First-principles data

Crystal	Symmetry	Functional	Bulk modulus [GPa]	observed
YAgTe2	P-42_1m, tetragonal	r2SCAN+rVV10	47	-
Sc2BeSi2	P4/mbm	DFT (PBE)	101	-
BaP2N4	P-31m, trigonal	DFT (PBE)	111	-
NaMgCl3	R-3	r2SCAN meta-GGA	32	-
TaIrSi	Pnma	DFT (PBE)	259	-
TaNiAs	Pnma, orthorhombic	r2SCAN meta-GGA	208	-
B33 ZrPd	-	r2SCAN meta-GGA	147	-
antifluorite Be2B	-	r2SCAN meta-GGA	148	bulk modulus 126 GPa (ceramic, ultrasonic velocity)
Ti2BS	P-3m1, trigonal	DFT (PBE)	140	-
Mn2Os	Fd-3m, cubic	DFT (PBE)	317	-
RbMoS2	P-1	r2SCAN+rVV10	78	-
Ru2IrO6	P4_2/mnm, tetragonal	DFT (PBE)	261	-
RbP2ON3	P21	r2SCAN+rVV10	68	-
Cr6PtSi	Pm-3	r2SCAN meta-GGA	114	-
EuRhIn2	Cmcm, orthorhombic	r2SCAN meta-GGA	71	-
LaNi2In	Pmma, orthorhombic	r2SCAN meta-GGA	82	-
KHgClF2	Pm, monoclinic	r2SCAN meta-GGA	23	-
Y7Rh3	P6_3mc, hexagonal	DFT (PBE)	60	-
TlMn3O6	Cm, monoclinic	r2SCAN+rVV10	70	-
LuMo3B8	P6/mmm, hexagonal	r2SCAN meta-GGA	276	-
Na2BaWO5	Ama2, orthorhombic	r2SCAN meta-GGA	53	-
LuNi2Be3	P6/mmm, hexagonal	r2SCAN meta-GGA	136	-
MgPo	F-43m	r2SCAN+rVV10	33	-
CoMnO3(OH)	P2_1, monoclinic	r2SCAN+rVV10	223	-